Al2AsSb (space group R3m) (+1.5% biaxial strain in the (0001) plane) was studied in DFT (PBE), where its E$_{strained}$ − E$_{unstrained}$ equals 4.347 meV/atom and its half-trace of the in-plane stress tensor (compression negative) equals 1.738 GPa. GaAlNP (space group P3m1, no. 156) was studied in PBE+D3(BJ) (remark: without LO-TO splitting), where its highest Γ-point phonon frequency equals 701 cm⁻¹. LaBiAl2O6 (space group I-42m) (+0.75% uniaxial strain along [100]) was studied in PET-OMat-S (machine-learned potential), where its volume per atom equals 11 Å^3/atom. Cs$_2$MnNiI$_6$ (space group P-3m1, no. 164) (uniaxial strain ε = -2.4% along [1-100]) was studied in DFT (PBE), where its volume per atom equals 40 Å^3/atom. Within DFT (PBEsol), TiW (space group Cmmm, no. 65) is found to have a volume per atom of 16 Å^3/atom. Ti$_3$Si$_3$N$_8$ (space group Pm, no. 6) was studied in WC, where its m$_h$* (harmonic average over directions) equals 1.283 m0. NbZr$_2$N$_3$ (space group P-3m1, no. 164) was studied in PET-OMAD-S (machine-learned potential), where its E$_f$ equals -1.7 eV atom⁻¹. Ga$_3$Al$_2$P$_2$As$_3$ (space group R3m, no. 160) was studied in MACE-MPA-0 (machine-learned potential), where its E$_f$ equals -0.5 eV atom⁻¹. Within DFT (PBEsol), LaAgO$_2$ (space group R-3m, no. 166) is found to have a lowest ω$_{opt}$(Γ) (< 0 if imaginary) of 86.81 cm⁻¹, a mean clamped-ion dielectric constant of 4.923, a directionally averaged long-wavelength refractive index of 2.219 and a signed birefringence (n$_ε$ − n$_ω$) of -0.078. Within DFT (PBE), In3Ga3P5As (space group P3m1) (+1.5% shear strain between [1-100] and [0001]) is found to have an E$_{strained}$ − E$_{unstrained}$ of 0.529 meV/atom and a shear stress of 0.469 GPa. Within HSE06 hybrid DFT, NiP$_2$GeSe$_6$ (space group C2, no. 5) is found to have a net magnetic moment μ of 0.2 μ_B/atom. niobium(IV) oxide (space group C2/m, no. 12) (uniaxial strain ε = -4.5% along [001]) was studied in r2SCAN meta-GGA (remark: doubtful: the average over energy may be far from the value at the Fermi level itself, and can even change the other way), where its density of states within about 0.4 eV of the Fermi energy equals 0.299 states/eV per atom. Within DFT (PBEsol), NaBeSb (space group P6$_3$/mmc, no. 194) ((0001)-plane biaxial strain: -1.6%) (remark: without LO-TO splitting) is found to have a highest Γ-point phonon frequency of 570 cm⁻¹. TaSiC$_2$ (space group P3m1, no. 156) ((0001)-plane biaxial strain: -1%) was studied in PET-OMat-S (machine-learned potential), where its E$_{strained}$ − E$_{unstrained}$ equals 2.864 meV/atom and its half-trace of the in-plane stress tensor (compression negative) equals -3.877 GPa. PbHfO$_2$ (space group R3m, no. 160) was studied in DFT (PBEsol), where its density of states within about 0.2 eV of the Fermi energy equals 0.357 states/eV per atom and its mean carrier speed at the Fermi energy equals 5.786 10⁵ m/s. Al$_5$InGa$_2$Sb$_2$As$_6$ (space group Pm, no. 6) (uniaxially strained by +2% along [010], zero transverse strain) was studied in DFT (PBEsol), where its average nearest-neighbour interatomic distance equals 2.503 Å, its minimum first-shell distance around In equals 2.620 Å and its longest In–neighbour distance in the first coordination sphere equals 2.790 Å. ZrWS$_4$ (space group P-6m2, no. 187) was studied in DFT-LDA (remark: doubtful), where its density of states within about 0.2 eV of the Fermi energy equals 0.206 states/eV per atom. Within r2SCAN meta-GGA, NbAl (space group Cmmm, no. 65) is found to have a volume per atom of 17 Å^3/atom. GeSi2N4 (space group R3m) (+1.2% uniaxial strain along [1-100]) was studied in HSE06@PBE, where its calculated direct gap E$_g$,dir equals 3.718 eV. Within PBEsol+D3, PrBiS$_2$Cl$_2$ (space group P4mm, no. 99) is found to have a maximum spin magnetic moment on a single atom of 2.192 μ_B. Within DFT (PBE), Hf$_4$ZrW$_3$C$_8$ (space group Cm, no. 8) is found to have a density of states within about 0.4 eV of the Fermi energy of 0.257 states/eV per atom. Within DFT (PBEsol), TiSn$_3$O$_8$ (space group C2/m, no. 12) is found to have a theoretical density of 6.262 g cm⁻³, an average nearest-neighbour interatomic distance of 2.001 Å, a lattice constant a of 9.433 Å, a unit-cell edge length b of 6.314 Å, a cell length c of 4.737 Å and a conventional unit cell angle β of 90.06 degrees. Within DFT (PBE), SrInGe (space group Pnma, no. 62) (uniaxially strained by +3% along [100], zero transverse strain) is found to have a density of states within about 0.4 eV of the Fermi energy of 0.366 states/eV per atom, an E$_{strained}$ − E$_{unstrained}$ of 5.239 meV/atom and a uniaxial stress (tension positive) of 1.865 GPa. Within PET-OMAD-S (machine-learned potential), B2 ruthenium monoaluminide (uniaxial strain ε = -3% along [001]) is found to have an E$_{strained}$ − E$_{unstrained}$ of 7.610 meV/atom and a uniaxial stress (tension positive) of -6.400 GPa.